Formula	Symmetry	Case	Functional	Remark	Result
Nb2RhAl3	P63/mmc	-	HSE06	doubtful: the average over energy may be far from the value at the Fermi level itself, and can even change the other way	density of states N(E) averaged over approximately EF ± 0.4 eV 0.453 states/eV per atom
Sc7NiI12	No. 148	-	PBEsol	doubtful: the moment doesn't fit the electron count, so bands are partly filled on this k-mesh	highest spin moment of any atom 0.374 Bohr magnetons
CaMgV4O10	No. 38	-	HSE06	-	average distance from Ca to its 6 nearest neighbors 2.297 angstrom
HfTi7C2N2	No. 25	-	r2SCAN	-	a-axis lattice constant 3.108 angstrom; lattice parameter b 7.033 angstrom; cell length c 7.182 angstrom
Ta3V3Rh2	No. 155	neutral tantalum-on-rhodium antisite defect (Ta_Rh), supercell size: 32 atoms, reference: pure elements	N12	doubtful: it includes the strain energy of another functional's geometry	formation energy 1.51 eV
Pd6Ge2As(10-10) surface	No. 189	17.8-Å-thick slab	r2SCAN+rVV10	-	specific surface energy 1.68 J/m^2
Y8Sb3PTe4	No. 166	neutral tellurium vacancy defect (Vac_Te) (site 1 of 2), cell size N_atoms = 32	LDA	-	density of states N(E) averaged over approximately EF ± 0.4 eV 0.482 states/eV per atom
Cu3SbS4	No. 31	ruthenium-on-antimony substitution (Ru_Sb), substitution level 1/4	PBEsol	-	density of states N(E) averaged over approximately EF ± 0.4 eV 0.356 states/eV per atom
Na2TcI6	No. 148	selenium-on-iodine substitution (Se_I), substitution level 1/24	optB88-vdW	-	density of states N(E) averaged over approximately EF ± 0.4 eV 0.759 states/eV per atom
Mn2Fe3Co2Ni3	No. 6	neutral manganese vacancy defect (Vac_Mn) (next to 2 Co, 1 Fe, 3 Mn and 6 Ni), supercell size: 30 atoms, reference: pure elements	PET-OMat-S (machine-learned potential)	-	formation energy 1.56 eV
Sr6GeN2(010) surface	No. 12	10.5-Å-thick slab	PET-OMAD-S (machine-learned potential)	-	specific surface energy 0.28 J/m^2
SnGeTe3	P-31m	sheet, 1 layer	LDA	-	energy of cleavage 0.28 J/m^2
Zr5AgSn3	No. 193	neutral tin vacancy defect (Vac_Sn), cell size N_atoms = 36	HSE06	-	density of states N(E) averaged over approximately EF ± 0.4 eV 0.536 states/eV per atom
Ti2TaNb8	No. 12	-	PBEsol	-	lowest zone-center optical phonon frequency (negative if imaginary) 73.72 1/cm
YPt3P	I4mm	-	PBEsol	-	density of states N(E) averaged over approximately EF ± 0.2 eV 0.364 states/eV per atom; Hill-averaged shear modulus GH 70.29 GPa; Hill Young's modulus EH 187.9 GPa; c11 249.3 GPa; c12 167.3 GPa; c13 141.8 GPa
K3H2GeNO3	No. 2	silicon-on-germanium substitution (Si_Ge), substitution level 1/4	HSE06	-	a-axis lattice constant 6.368 angstrom; lattice parameter b 6.691 angstrom; cell length c 7.214 angstrom; average nearest-neighbor distance at the 4-coordinate dopant site 1.672 angstrom; change in average atomic volume -1.165 %